Calculated properties

Calculations on Sm6OsO12 in R-3 with r2SCAN meta-GGA (remark: 4f moments left out; the magnetic order is undecided) yield a net magnetic moment of 0.11 μB per atom.
Calculations on Fe5Al6 in Immm, no. 71 with r2SCAN+rVV10 yield a bulk modulus of 132 GPa.
With r2SCAN+rVV10, we obtain for Cu9In11Se20 in I-4, no. 82 a volume of 25.0 Å³ per atom.
With r2SCAN+rVV10, we obtain for RbSeO2F in P21/m, no. 11 a density of 3.69 g/cm³, an energy above competing phases of -24 meV/atom and a cohesive energy of 3.71 eV/atom.
Calculations on InSiS in R-3m, no. 166 with r2SCAN+rVV10 yield a density of 3.98 g/cm³, an energy above competing phases of 35 meV/atom and a cohesive energy of 3.95 eV/atom.
With r2SCAN meta-GGA, we obtain for HfAl4C4 in P-3m1, no. 164 a volume of 11.7 Å³ per atom.
Experimentally, SrAl2SiO3N2 (P212121) has a density of 3.701 g/cm³ (orthorhombic, calculated from lattice parameters). Calculations on SrAl2SiO3N2 in P212121, no. 19 with r2SCAN meta-GGA yield a density of 3.63 g/cm³, an energy above competing phases of 3 meV/atom and a cohesive energy of 6.08 eV/atom.
With HSE06 hybrid DFT, we obtain for In4GeSb2Te in I-42m, no. 121 a computed least direct gap of 0.38 eV.
Calculations on ZrSnTe4 in Cmc21, no. 36 (wavelength: 620, thickness: 100, diameter: 5, bias: 1.2, gap: HSE06, bands: hse06) with a photodiode's simulation (drift-diffusion, with HSE06's gap and carriers and r2SCAN+rVV10's spectrum) yield a photodiode bandwidth of 101.95 GHz, a quantum efficiency at 620 nm of 84 %, a bandwidth-efficiency product of 85.2664 GHz and a saturation current density of 97424.8 A/cm².
With r2SCAN meta-GGA, we obtain for Li2Ba3Pb5 in Immm, no. 71 a computed band gap of 0.00 eV.
Calculations on the (102) surface of ZnSiAsP in I212121 with r2SCAN meta-GGA yield an ionization potential of 5.44 eV.
With Boltzmann equation in r2SCAN+rVV10, we obtain for MgHgTe2 in I-42d, no. 122 (temperature: 300) a mean lattice thermal conductivity in r2SCAN with dispersion forces at 300 K of 0.70 W/(m K), a lattice thermal conductivity in its worst direction at 300 K by the Boltzmann equation in r2SCAN of 0.69 W/(m K), a ratio of the best direction's lattice thermal conductivity to the worst's at 300 K by the Boltzmann equation in r2SCAN of 1.04, a mean width of the phonons, as a share of their frequency, at 300 K by the Boltzmann equation in r2SCAN of 4.97 % and a share of the lattice thermal conductivity that is tunnelling between modes at 300 K by the Boltzmann equation in r2SCAN of 12.38 %.
Calculations on Sr3MoN4 in C2/c, no. 15 with r2SCAN meta-GGA yield a formation energy of -1.12 eV per atom.
With r2SCAN, on the structure from r2SCANh, we obtain for RbIn3O5 in Pnma, no. 62 an electronic permittivity in r2SCAN of 3.76.
Calculations on PrRhIn4 in Cmcm with r2SCAN+rVV10 yield a volume of 23.0 Å³ per atom.
With r2SCAN+rVV10, we obtain for LiSn2Te3 in P-3m1, no. 164 a formation energy of -0.47 eV per atom.
Calculations on Nb3AsTe3 in P63/m, no. 176 with r2SCAN, intrinsic part, bands filled at 300 K yield a spin Hall conductivity in r2SCAN with the spin along its own flow of 59 ħ/e S/cm and a spin Hall conductivity in r2SCAN of -132 ħ/e S/cm.
With r2SCAN meta-GGA, we obtain for Ca3ZnO4 in P63mc, no. 186 a density of 3.42 g/cm³, an energy above competing phases of 128 meV/atom and a cohesive energy of 5.08 eV/atom.
With perturbation theory (r2SCAN), we obtain for MgHgCd2Se4 in I-42m, no. 121 an electronic permittivity, as AMSET was given it of 6.5.
With r2SCAN meta-GGA, we obtain for a (0001) slab of PtSe2 (platinum(IV) selenide) in P-3m1, no. 164 an ionization potential of 5.48 eV.
Calculations on AuSCl in P21/c with rev-vdW-DF2 yield a formation energy of -0.23 eV per atom.
Calculations on FeSi-type PdAl with r2SCAN meta-GGA yield a shear modulus of 73 GPa and a Young's modulus of 191 GPa.
Calculations on Cu5V2O10 in P-1, no. 2 with r2SCAN+U yield a computed least direct gap of 1.57 eV.
With r2SCAN with the coupling to phonons, we obtain for YPt8P2 in C2/m a Sommerfeld coefficient γ in r2SCAN of 16.21 mJ/(mol K²).